r²SCAN+rVV10 gives a surface O atom (bonded to 2 Al, and to Al of the adsorbate; 0.1 Å below the adsorbate-free surface's top heavy atom; one of 2 alike) beside the adsorbed product of the step O-H* + O-AlMe2* → (O)2AlMe* + CH4 (earlier: AlMe3 monomer binds at O-H and loses Me as CH4) on hydroxylated α-Al2O3(0001) slab carrying 15.3 bridging OH groups per square nanometer of surface (surface concentration Γ = 0.73 nm⁻²) (remark: the product may have lower forms) a shortest bond length O-Al of 1.78 Å, a longest bond length O-Al of 1.89 Å and a bond length O-Al (to the adsorbate) of 1.73 Å.